Computed values

TaAu (Cmme), at 20 GPa; PBEsol (remark: without LO-TO splitting); highest-frequency Γ mode without LO–TO splitting 217 cm-1
Ba₂MnZn₂As₂O₂ (I4/mmm); r2SCAN (remark: without LO-TO splitting); highest-frequency Γ mode without LO–TO splitting 394 cm-1